Task: estimate the DFT (PBEsol) result for the vacancy-Mo pair (V_Co–Mo_i) in CoSi2 in Fm-3m (in a hole beside the vacant site) (remark: not checked against measurements).
Answer: formation energy relative to that of off-center Mo on Co's site -0.45 eV, formation energy relative to that of Mo's most stable site (extreme Co-rich limit, where a native defect costs no energy) 1.18 eV, formation energy relative to that of Mo's most stable site (extreme Si-rich limit, where a native defect costs no energy) 0.32 eV and formation energy relative to that of Mo's most stable site (chemical potentials midway between their two extremes) 0.75 eV